Simulation summary

Crystal, Case, Functional, Remark, Nuclear quadrupole interaction constant C_Q(¹¹⁵In) [MHz]
amorphous In-Ga-Zn oxide (In:Ga:Zn = 10:1:1), "In atom (bonded to 5 O at 2.06 to 2.24 Å), defect-free, quenched sample 3", HSE06 on r2SCAN geometries, "such values missed their lab check, which had only other elements; a learned potential made the glass", -268